Simulation summary

orthorhombic O4 Sn1 Zr1 in Cmmm, No. 65 by TASK => theoretical VBM–CBM gap 3.79 eV